DFT results

Compound, Space group, System, Method, Remark, Average outward displacement of the defect's nearest neighbors [Å], Maximum change in position of a host atom [Å]
Br3 Ca3 Sb1, #221, "neutral bromine vacancy (V_Br), 28 atoms per supercell", PBEsol, -, 0.028, 0.028
Fe5Co2Ni, I4/mmm, "neutral Ni-on-Fe antisite (next to 8 Fe), 32-atom cell", PBEsol, -, 0.008, 0.014
As2 Cs1 Cu2 Rb3, #6, "neutral rubidium vacancy (V_Rb) (next to 4 As, 2 Cs, 4 Cu and 5 Rb), 32 atoms per supercell", r2SCAN, -, -0.063, 0.975
Co2 Fe11 Ni1 Pt2, #25, "neutral iron vacancy (V_Fe) (next to 8 Fe), 32 atoms per supercell", r2SCAN, -, -0.071, 0.077
Cs3 F1 O4 Te1, #215, "neutral tellurium vacancy (V_Te), 36 atoms per supercell", HSE06, -, -0.540, 0.540
O6 Ti2 V1, #136, "neutral titanium vacancy (Vac_Ti), 36 atoms per supercell", PBEsol, -, 0.133, 0.248
C4 Mo1 Ti1 Zr2, #12, "neutral zirconium antisite on the titanium site (Zr_Ti), 32 atoms per supercell", r2SCAN, -, 0.060, 0.065
Cu1 Pt2, #2, "neutral copper vacancy (V_Cu) (next to 2 Cu and 10 Pt), 36 atoms per supercell", r2SCAN, -, -0.021, 0.031
B4 Co3 Fe1, #6, "neutral cobalt vacancy (V_Co) (site 2 of 3), 32 atoms per supercell", r2SCAN, -, -0.010, 0.065
Na2 Nb2 S1 Se3, #156, "neutral sulfur vacancy (V_S), 32 atoms per supercell", HSE06, -, -0.025, 0.068
Au1 Pd2 Pt9, #123, "neutral palladium antisite on the platinum site (Pd_Pt) (site 2 of 4), 24 atoms per supercell", r2SCAN, -, -0.001, 0.018
Cu2ZnAlSe4, I-42m, "neutral Zn-on-Se antisite, 32-atom cell", r2SCAN, -, 0.306, 0.534
Ga1 In1 Sb2, #6, "neutral antimony vacancy (V_Sb) (site 2 of 6), 24 atoms per supercell", r2SCAN, -, -0.133, 0.674
Rh2ZnIn5, P42/m, "neutral In-on-Zn antisite, 32-atom cell", r2SCAN, -, 0.045, 0.143
S4 Se6 Sn5, #156, "neutral selenium vacancy (V_Se) (site 2 of 6), 45 atoms per supercell", HSE06+D3, -, 0.077, 0.575
Al1 As7 Ga4 In2, #160, "neutral indium antisite on the aluminum site (In_Al), 56 atoms per supercell", HSE06, -, 0.122, 0.142
Bi2 Sb4 Te9, #156, "neutral tellurium vacancy (V_Te) (site 3 of 9), 45 atoms per supercell", r²SCAN+D3(BJ), -, -0.159, 0.454
Al3 Ga1 In2 Sb6, #25, "neutral gallium antisite on the indium site (Ga_In), 48 atoms per supercell", HSE06, -, -0.128, 0.131
Hf4 Se8 Te2 Zr1, #156, "neutral selenium vacancy (V_Se) (site 5 of 8), 45 atoms per supercell", r²SCAN+D3(BJ), -, 0.335, 0.359
Al3 Fe1 Ir4, #123, "neutral iridium vacancy (V_Ir), 32 atoms per supercell", r2SCAN, -, -0.099, 0.113
Al3 Cr1 Ge2 La3, #157, "neutral chromium antisite on the aluminum site (Cr_Al), 27 atoms per supercell", PBEsol, doubtful, -0.063, 0.089
Mo12PtSi3, Pmmm, "neutral Mo vacancy (site 4 of 5), 32-atom cell", r2SCAN, -, -0.030, 0.191
RbBC4N4, I41/a, "neutral C-on-B antisite, 40-atom cell", r2SCAN, -, -0.091, 0.236
Al9 Ni1 Pt5, #156, "neutral aluminum vacancy (V_Al) (site 1 of 9), 45 atoms per supercell", r2SCAN, -, -0.051, 0.061
Ca1 Ga8 Ni4, #12, "neutral gallium vacancy (V_Ga) (14-fold site), 26 atoms per supercell", r2SCAN, -, -0.028, 0.229
VRu2Ga, Fm-3m, "neutral V-on-Ga antisite, 32-atom cell", r2SCAN, -, -0.036, 0.036
Cd6 Hg1 Se7, #160, "neutral selenium vacancy (V_Se) (site 4 of 7), 42 atoms per supercell", r2SCAN, -, -0.330, 0.722
In4GaAs3Sb2, Cm, "neutral In vacancy (site 4 of 4), 30-atom cell", r2SCAN, -, -0.315, 0.434
Co3 Pd1 Ti4, #166, "neutral palladium vacancy (V_Pd), 32 atoms per supercell", r2SCAN, doubtful, -0.060, 0.164
Ba2 Cu1 Ge1 Si2, #69, "neutral germanium antisite on the silicon site (Ge_Si), 24 atoms per supercell", r2SCAN, -, 0.054, 0.077
Cu1 Rh1 Sc1 Si2, #119, "neutral silicon antisite on the rhodium site (Si_Rh), 25 atoms per supercell", r2SCAN, -, 0.066, 0.067
Al1 In1 Se6 Zn3, #146, "neutral zinc vacancy (V_Zn), 33 atoms per supercell", HSE06, -, -0.298, 1.231